Calculated properties

r2SCAN-L predicts that ZrCdO3 (space group Pnma) (remark: doubtful: it includes the strain energy of another functional's geometry) has an enthalpy of formation of -2.66 eV atom⁻¹.
HSE06 predicts that AlCuRhSc (space group F-43m) has a C44 of 63.01 GPa, a Voigt-Reuss-Hill Poisson ratio ν_VRH of 0.341, a polycrystalline longitudinal elastic wave velocity v_l of 5.543 km/s, an isotropic aggregate V_S of 2.723 km/s and a Debye temperature from elastic constants of 369.1 K.